First-principles data

O-vacancy defect near the interface of an amorphous Al2O3 film on amorphous SiO2, d_int = 5.2 Å (in a-Al2O3, from interface #1) by TASK (remark: one site in one model; a metastable level in HSE06; the same calculation in HSE06 missed its lab check) -> transition level above valence band of amorphous Al2O3 (-1/-2) 4.41 eV